Calculated properties

- AgIn<sub>2</sub>SbTe<sub>2</sub> (Cmc2<sub>1</sub>, #36), H<sub>i</sub> center, at the defect's most favorable μ limit: r2SCAN+rVV10 with HSE06 band edges (remark: further charges may be stable) formation energy at the VBM for charge state +1 0.97 eV, formation energy at the VBM for charge state -1 1.87 eV
- Sr<sub>2</sub>AlGeP(10-1) surface (P2<sub>1</sub>/m, #11), top layer Ge, then Sr, from the bulk band edges: HSE06 VBM depth below vacuum 3.24 eV
- cinnabar-type mercury selenide(11-20) surface, top layer Se, then 2 Hg, from the bulk band edges: HSE06 VBM depth below vacuum 6.12 eV; vs measured: HgSe (F-43m): ionisation energy 5.8 eV (photoelectric threshold)
- Cu<sub>2</sub>MgSiS<sub>4</sub> (I-42m, #121), P<sub>Si</sub> center: HSE06 (remark: further charges may be stable) (-1/+1) level relative to the valence band maximum 1.83 eV, (-1/+1) level's depth below the conduction band minimum 1.15 eV, (-3/-1) level relative to the valence band maximum 2.56 eV, (-3/-1) level's depth below the conduction band minimum 0.41 eV
- C<sub>20</sub>H<sub>44</sub>Li<sub>2</sub>N<sub>4</sub> (P-1, #2), V<sub>N</sub> center, Wyckoff 2i, x = 0.11, y = 0.59, z = 0.21, at equilibrium with the decomposition phases: r2SCAN+rVV10 with HSE06 band edges (remark: further charges may be stable) formation energy at the VBM for charge state +1 -0.32 eV, formation energy at the VBM for charge state 0 2.35 eV, formation energy at the VBM for charge state -1 4.99 eV
- AuCu3-type LaPd<sub>3</sub>(100) surface, top layer half a plane of Pd, then LaPd: r²SCAN E<sub>vac</sub> − E<sub>F</sub> 4.25 eV
- Sr7CaPt2O12 (R32), (11-20) surface, ending in 2 Sr over 2 O, from the bulk band edges: r²SCAN conduction band minimum below the vacuum level 0.68 eV
- Na<sub>2</sub>CaUF<sub>8</sub> (I-4m2, #119), V<sub>F</sub><sup>0</sup> center, in the fluorine-rich limit: r2SCAN+U ΔE<sub>f</sub> 5.22 eV